Compound; Space group; System; Theory; Remark; Result; expt.
tetragonal Ta₄Rh₃Au; I4/mmm; -; HSE06; -; bulk modulus B 251 GPa; -
monoclinic Y₅Si₂O₁₂; C2/m; -; r2SCAN; -; mean atomic volume 12.1 A^3/atom; -
trigonal Ti₆Ga₂N; P-3m1; -; PBEsol; -; mean atomic volume 14.4 A^3/atom; -
MgZnS2; P3m1; -; HSE06; -; theoretical minimum direct band gap 3.688 eV; -
monoclinic K₃AgBr₃I; Cm; -; RS-DDH; -; theoretical E_gap 5.30 eV; -
hexagonal Fe₃InSn₂; P6/mmm; -; PBEsol+SOC; not the ground state; "mean density of states in a window of roughly ±0.2 eV centred on EF 0.591 states/eV per atom; maximum atom-resolved spin moment 1.799 μ_B; maximum absolute site-resolved orbital moment m_orb 0.068 μ_B"; -
CsRbKBi; F-43m; on the lattice of CsRbKSb; HSE06; -; theoretical E_gap 1.09 eV; -
monoclinic AgCdGaSe₃; Cm; at the lattice parameters of AgCdInSe₃; PBEsol; -; wavenumber of the lowest-lying optical phonon at the Brillouin zone centre (negative if imaginary) 38.30 1/cm; -
AlBPSb; P3m1; -; r²SCAN+D3(BJ); -; ΔEf -0.15 eV/atom; -
cubic BaSrAgBi; F-43m; -; GAM; -; mean atomic volume 38.3 A^3/atom; -
monoclinic GaAl₄BN₆; Cm; -; HSE06; -; theoretical minimum direct band gap 5.053 eV; -
orthorhombic AgLiTe; Pnma; -; PBEsol; -; conduction-band effective mass 0.30 m0; -
scheelite-type lutetium orthovanadate; I4₁/a; at 20 GPa; r²SCAN+rVV10; -; theoretical E_gap 3.08 eV; LuVO4 (I41/amd) at ambient pressure: band gap = 3.8 eV (single crystal)
tetragonal Sc₂HfCu; P4/mmm; +0.5% uniaxial strain parallel to [001]; PBEsol; -; mean atomic volume 19.4 A^3/atom; -
NbTiFe; Imma; -; rMS-RPBEl; doubtful: it relaxed to a cell whose proportions differ from the given one's by over 8%; ΔEf -0.11 eV/atom; -
monoclinic Cs₂WO₂S₂; C2/c; (001) in-plane biaxial strain of -2.25%, no out-of-plane cell relaxation; PBEsol; without LO-TO splitting; ω_max(Γ) 892 1/cm; -